Simulation summary

According to r2SCAN+SOC, the (11-20) surface of SrIrCuZn (space group R3m) (8.6 Å film) has a workfunction of 3.5 eV.
According to PBEsol, the (110) face of intermetallic Sc3AuAl2 (space group P4/mmm, No. 123) (12.0 Å thick layer) has a workfunction of 3.9 eV.